Simulation summary

At the optB86b-vdW level, CrB-type niobium monoboride shows a density of states within about 0.4 eV of the Fermi energy of 0.246 states/eV per atom.
At the PBEsol level, Cd substituting for Sc (next to 2 In, 2 Mg and 8 Sc) in MgSc6In (P4/mmm) (1 in 24) shows a density of states within about 0.4 eV of the Fermi energy of 1.434 states/eV per atom.
According to r2SCAN, Sr3MgCd3La (I4/mmm) has a density of states within about 0.4 eV of the Fermi energy of 0.789 states/eV per atom and an energy of mixing ΔE_mix (reference states: Sr3Mg4La and Sr3Cd4La, both in space group P4/mmm) of 0.657 meV/atom.
At the r2SCAN level, lead incorporated on the gallium sublattice (5-fold site) in PuGa6 (P4/nbm) (sublattice concentration 1/24) (remark: not the ground state) shows a density of states within about 0.4 eV of the Fermi energy of 0.546 states/eV per atom, a spin polarisation of the electronic states near the Fermi level of 53.90 %, a net μ_spin per cell of 22.01 μB and a largest single-site spin moment (m_max) of 5.094 μB.
At the PBEsol+SOC level, Ca2MnN3 (P-1) shows a density of states within about 0.4 eV of the Fermi energy of 0.478 states/eV per atom and a largest single-site spin moment (m_max) of 0.021 μB.
At the PBEsol level, gold incorporated on the nickel sublattice (next to 3 Fe and 9 Ni) in FeNi4 (R-3m) (sublattice concentration 1/28) shows a density of states within about 0.4 eV of the Fermi energy of 1.294 states/eV per atom, a spin polarisation of the electronic states near the Fermi level of -52.97 %, a net μ_spin per cell of 34.35 μB and a largest single-site spin moment (m_max) of 2.494 μB.
According to rev-vdW-DF2, tellurium incorporated on the phosphorus sublattice in ordered InP0.5Sb0.5 (P3m1) (sublattice concentration 1/9) has a density of states within about 0.4 eV of the Fermi energy of 0.163 states/eV per atom.
According to HISS, a neutral Ti vacancy in TiTa2Nb6 (C2/m) (36-atom cell) has a density of states within about 0.4 eV of the Fermi energy of 1.065 states/eV per atom.
According to HSE06+D3(BJ), NpOI (P4/nmm) (remark: doubtful) has a density of states within about 0.4 eV of the Fermi energy of 0.017 states/eV per atom.
At the r2SCAN+rVV10 level, Co substituting for Cu in PtCuTe4 (P2/m) (1 in 8) shows a density of states within about 0.4 eV of the Fermi energy of 0.480 states/eV per atom.
According to rev-vdW-DF2, Co4NiSi10 (I4/mmm) has a density of states within about 0.4 eV of the Fermi energy of 0.296 states/eV per atom.
At the HSE03 level, RuIrCuAl (P4mm) shows a density of states within about 0.4 eV of the Fermi energy of 0.607 states/eV per atom.
At the LDA level, tin incorporated on the magnesium sublattice in Ba3MgO (Pm-3m) (sublattice concentration 1/8) shows a density of states within about 0.4 eV of the Fermi energy of 0.838 states/eV per atom.
According to r2SCAN, PtNiF2 (R-3m) (remark: doubtful) has a density of states within about 0.4 eV of the Fermi energy of 0.450 states/eV per atom and a spin polarisation of the electronic states near the Fermi level of -40.94 %.
According to PBEsol, titanium incorporated on the manganese sublattice in YMnCrSi2 (I-4m2) (sublattice concentration 1/5) has a density of states within about 0.4 eV of the Fermi energy of 0.766 states/eV per atom, a net μ_spin per cell of 0.028 μB, a largest single-site spin moment (m_max) of 2.165 μB and a spin polarisation of the electronic states near the Fermi level of -4.60 %.
According to r2SCAN, selenium incorporated on the sulfur sublattice in Y8CTe3S3 (R-3m) (sublattice concentration 1/6) has a density of states within about 0.4 eV of the Fermi energy of 0.427 states/eV per atom.
At the HSE06 level, La substituting for Ba in BaNi3 (P63/mmc) (1 in 8) shows a density of states within about 0.4 eV of the Fermi energy of 0.535 states/eV per atom.
According to optB88-vdW, ScNi4Cu (F-43m) has a density of states within about 0.4 eV of the Fermi energy of 0.955 states/eV per atom.
According to HSEsol, MoCrP4 (Cm) has a density of states within about 0.4 eV of the Fermi energy of 0.130 states/eV per atom.
According to r2SCAN+SOC, Pt2Pd8Bi (P-1) has a density of states within about 0.4 eV of the Fermi energy of 1.116 states/eV per atom.
At the HSE06 level, Ti3GaC (Cmcm) shows a density of states within about 0.4 eV of the Fermi energy of 0.456 states/eV per atom.
According to r2SCAN, NbMoF6 (P4/mmm) (remark: doubtful) has a density of states within about 0.4 eV of the Fermi energy of 0.383 states/eV per atom and a spin polarisation of the electronic states near the Fermi level of -0.04 %.
At the HSE06 level, germanium incorporated on the gallium sublattice in NaCl-type gallium telluride (sublattice concentration 1/27) (remark: doubtful) shows a density of states within about 0.4 eV of the Fermi energy of 0.430 states/eV per atom.
At the r2SCAN level, Y2Ni4AlGe3 (P-4m2) shows a density of states within about 0.4 eV of the Fermi energy of 0.576 states/eV per atom.
At the HSE12s level, gold incorporated on the copper sublattice (site 3 of 5) in RuCo4Cu9 (P-6m2) (doped with 11.1% gold) shows a density of states within about 0.4 eV of the Fermi energy of 0.378 states/eV per atom, a spin polarisation of the electronic states near the Fermi level of -36.58 %, a net μ_spin per cell of 10.67 μB and a largest single-site spin moment (m_max) of 2.341 μB.
At the HSE06 level, germanium incorporated on the boron sublattice in Ba2AgB2O6 (C2/m) (sublattice concentration 1/6) shows a density of states within about 0.4 eV of the Fermi energy of 0.005 states/eV per atom.
According to HSE12, a neutral missing nickel atom (site 2 of 3) in Ir3Ni5 (Cmmm) (periodic cell with 32 atoms) has a density of states within about 0.4 eV of the Fermi energy of 0.655 states/eV per atom.
According to r2SCAN+SOC, a neutral S interstitial in Ba2S (P4/nmm) (24-atom cell) has a density of states within about 0.4 eV of the Fermi energy of 0.724 states/eV per atom.
At the optB88-vdW level, Sr3CuSn3 (P-1) shows a density of states within about 0.4 eV of the Fermi energy of 0.364 states/eV per atom.
At the PBEsol level, BaCaSrFeO6 (I-4) (remark: doubtful) shows a density of states within about 0.4 eV of the Fermi energy of 0.530 states/eV per atom and a spin polarisation of the electronic states near the Fermi level of -43.26 %.
At the PBEsol level, indium incorporated on the titanium sublattice in TiPd2 (I4/mmm) (sublattice concentration 1/9) shows a density of states within about 0.4 eV of the Fermi energy of 0.631 states/eV per atom.
At the HSE06 level, a neutral hafnium-on-aluminum antisite defect (site 3 of 4) in ScHf2Al9 (P4/mmm) (periodic cell with 24 atoms) shows a density of states within about 0.4 eV of the Fermi energy of 0.304 states/eV per atom.